Compound & Space group & Case & Theory & Remark & Result & expt. \\
\hline
Sr2PtZn7 & P-4m2 & - & r²SCAN & - & unit-cell parameter a 4.291 Å; lattice constant c 10.76 Å & - \\
Mg7TiH16 & Fm-3m, No. 225 & neutral titanium antisite on the magnesium site (Ti_Mg) (site 2 of 2), 24-atom host supercell & LDA & - & DOS within ~0.4 eV of E_F 0.205 states/eV per atom; total magnetic moment per cell 1.184 μ_B; maximum local spin moment 0.582 μ_B & - \\
ordered GaSe0.5S0.5 & P-3m1, No. 164 & 2D slab, 2-layer-thick film & r2SCAN+D3(BJ) & - & calculated direct band gap 2.356 eV & - \\
ordered Cd0.5Hg0.5Te & P3m1, No. 156 & (11-20) slab, 11.5 Å slab & HSE06 & - & average nearest-neighbor distance 2.793 Å; vertical distance between the film's topmost and bottommost nuclei 9.637 Å; shortest interatomic distance d_min 2.747 Å & - \\
HfPdSi & Pnma, No. 62 & zirconium substitutional on hafnium (Zr_Hf), substitution level 1/16 & SG4 & doubtful: it includes the strain energy of another functional's geometry & substitution energy E_sub -0.2 eV & - \\
MgSc2Se4 spinel & - & - & r²SCAN & - & unit-cell parameter a 11.18 Å & a = 11.118 Å (spinel) \\
Hf2ZrNi3PdAs4 & Cm, No. 8 & - & r2SCAN+rVV10 & - & enthalpy of formation -0.8 eV atom⁻¹ & - \\
Pd2Al & I4/mmm, No. 139 & (101) slab, 14.1 Å slab & r²SCAN & doubtful & DOS within ~0.2 eV of E_F 0.342 states/eV per atom & - \\